* antiparallel bilayer CaBr2 (CdI2 structure) in AbC AcB stacking, registry given bottom first, anions in caps: optB86b-vdW (remark: not checked against measurements; sensitive to the choice of valence shells) interlayer spacing between the facing atomic planes 3.140 Å
* a bilayer of GaSe-type Ga2SSe (Se-Ga-Ga-S from the bottom) on GaSe-type Ga2SSe (S-Ga-Ga-Se from the bottom) in AbbA BaaB stacking, sites lettered from the bottom, anions in capitals: optB86b-vdW (remark: not checked against measurements; sensitive to the choice of valence shells) interlayer spacing between the facing atomic planes 3.264 Å
* SnS2-supported SnSSe layer (S-Sn-Se bottom to top) in AbC AbC registry, stacking written from the bottom layer up, anion sites capitalized, lattice mismatch fully accommodated by strain: r2SCAN+rVV10 (remark: not checked against measurements) interlayer spacing between the facing atomic planes 3.019 Å, electrostatic potential step (vacuum above minus below) 303.1 mV, interlayer shear mode of rigid layers 18.9 cm-1, interlayer breathing mode of rigid layers 29.9 cm-1, electron transfer from the lower layer to the upper 0.05 ×10¹² cm⁻²
* bilayer of GaSe-type Ga2SSe (S-Ga-Ga-Se from the bottom) on HfS2 in AbC AbbA stacking, stacking written from the bottom layer up, anion sites capitalized, lattice mismatch fully accommodated by strain: r2SCAN+rVV10 (remark: not checked against measurements) interlayer spacing between the facing atomic planes 3.075 Å, electrostatic potential step (vacuum above minus below) 225.9 mV, interlayer shear mode of rigid layers 15.9 cm-1, interlayer breathing mode of rigid layers 29.0 cm-1, electron transfer from the lower layer to the upper -0.19 ×10¹² cm⁻²
* parallel bilayer of GaSe-type AlS in AbbA BccB stacking, registry given bottom first, anions in caps: LDA (remark: not checked against measurements) interlayer spacing between the facing atomic planes 3.084 Å, electrostatic potential step (vacuum above minus below) 8.9 mV, interlayer shear mode of rigid layers 20.1 cm-1, interlayer breathing mode of rigid layers 38.4 cm-1, mean electrostatic potential at the upper layer's atoms minus the lower's 7.5 mV
* parallel-oriented AlSe-on-PtSe2 heterobilayer (GaSe-type AlSe), AbC-AbbA, stacking written from the bottom layer up, anion sites capitalized, lattice mismatch fully accommodated by strain: rev-vdW-DF2 (remark: not checked against measurements; sensitive to the choice of valence shells) interlayer spacing between the facing atomic planes 3.061 Å
* a bilayer of H-WSTe (Te-W-S from the bottom) on H-WSTe (S-W-Te from the bottom) in AbA BaB stacking, sites lettered from the bottom, anions in capitals: r2SCAN+rVV10 (remark: not checked against measurements) interlayer spacing between the facing atomic planes 3.619 Å, interlayer shear mode of rigid layers 16.6 cm-1, interlayer breathing mode of rigid layers 24.6 cm-1
* bilayer of GaSe-type GaInS2 (S-Ga-In-S from the bottom) on SnSe2 in AbC AbbA stacking, stacking written from the bottom layer up, anion sites capitalized, lattice mismatch fully accommodated by strain: r2SCAN+rVV10 (remark: not checked against measurements) interlayer spacing between the facing atomic planes 3.130 Å, electrostatic potential step (vacuum above minus below) -325.5 mV, interlayer shear mode of rigid layers 15.3 cm-1, interlayer breathing mode of rigid layers 26.5 cm-1, electron transfer from the lower layer to the upper -0.50 ×10¹² cm⁻²
* AbC AcB-stacked SnSSe on PtSe2, with SnSSe ordered S-Sn-Se from the bottom, stacking written from the bottom layer up, anion sites capitalized, lattice mismatch fully accommodated by strain: optB86b-vdW (remark: not checked against measurements; rough, as the gap is nearly or fully closed; sensitive to the choice of valence shells) interlayer spacing between the facing atomic planes 2.902 Å
* antiparallel bilayer of GaSe-type AlS on HfS2 in AbC AccA stacking, stacking written from the bottom layer up, anion sites capitalized, lattice mismatch fully accommodated by strain: rev-vdW-DF2 (remark: not checked against measurements) interlayer spacing between the facing atomic planes 3.056 Å, electrostatic potential step (vacuum above minus below) 55.1 mV, interlayer shear mode of rigid layers 18.9 cm-1, interlayer breathing mode of rigid layers 38.4 cm-1
* antiparallel-oriented AlTe bilayer (GaSe-type), AbbA-BaaB, registry given bottom first, anions in caps: LDA (remark: not checked against measurements) interlayer spacing between the facing atomic planes 3.388 Å, interlayer shear mode of rigid layers 13.7 cm-1, interlayer breathing mode of rigid layers 25.6 cm-1
* bilayer of GaSe-type Ga2SSe (Se-Ga-Ga-S from the bottom) on SnS2 in AbC AccA stacking, stacking written from the bottom layer up, anion sites capitalized, lattice mismatch fully accommodated by strain: optB86b-vdW (remark: not checked against measurements; sensitive to the choice of valence shells) interlayer spacing between the facing atomic planes 3.088 Å
* HfSe2-supported SnSSe layer (Se-Sn-S bottom to top) in AbC AbC registry, stacking written from the bottom layer up, anion sites capitalized, lattice mismatch fully accommodated by strain: LDA (remark: not checked against measurements) interlayer spacing between the facing atomic planes 2.876 Å, electrostatic potential step (vacuum above minus below) -322.9 mV, interlayer shear mode of rigid layers 16.9 cm-1, interlayer breathing mode of rigid layers 32.1 cm-1
* an antiparallel bilayer of MgCl2 on ZrS2 in AbC AcB stacking, sites lettered from the bottom, anions in capitals, strained to a common lattice: rev-vdW-DF2 (remark: not checked against measurements) interlayer spacing between the facing atomic planes 3.042 Å, electrostatic potential step (vacuum above minus below) 95.9 mV, interlayer shear mode of rigid layers 20.1 cm-1, interlayer breathing mode of rigid layers 42.1 cm-1
* bilayer of GaSe-type GaInSe2 (Se-In-Ga-Se from the bottom) on SnSe2 in AbC AccA stacking, stacking written from the bottom layer up, anion sites capitalized, lattice mismatch fully accommodated by strain: r2SCAN+rVV10 (remark: not checked against measurements) interlayer spacing between the facing atomic planes 3.165 Å, electrostatic potential step (vacuum above minus below) 332.5 mV, interlayer shear mode of rigid layers 13.8 cm-1, interlayer breathing mode of rigid layers 25.1 cm-1, electron transfer from the lower layer to the upper -1.80 ×10¹² cm⁻²